Calculated properties

yttrium scandium aluminum nitride Y$_2$ScAlN$_4$ (space group R$\bar{3}$m, #166) by PBE => B$_0$ 180 GPa
HfGeO$_4$ (space group P$\bar{4}$m2, #115) by PBEsol => ΔE$_f$ -2.4 eV/atom
KAsO$_2$ (space group Pbcm, #57) by PBEsol => first-shell As bond distance (max.) 1.863 Å
PbGeF2I2 (space group R-3m) by rev-vdW-DF2 => lattice parameter a 4.012 Å, unit cell dimension c 33.15 Å, D$_{calc}$ 6.163 g cm⁻³, mean nearest-neighbour distance 2.800 Å